| compound | case | method | remark | quadrupole coupling C_Q of ¹⁷O [MHz] | field-gradient asymmetry η |
|---|---|---|---|---|---|
| amorphous InGaZnO4 (cooled at 270 K/ps) | O atom (bonded to 2 Ga and 2 Zn; to 2 Ga and 1 Zn without the defect; 2.56 Å from the defect) at an O vacancy holding one H (charge -1; as H on metal; the missing O was bonded to 1 In and 2 Ga; nearest metals Ga at 1.7 Å, Ga at 1.8 Å, In at 2.5 Å, Ga at 3.4 Å and Zn at 3.4 Å) | r²SCAN | such values missed their lab check; a learned potential made the glass; metals trap two of the electrons, and in HSE06 such forms are almost never as stable as charge +1; includes a lasting rearrangement of the glass | 3.40 | 0.49 |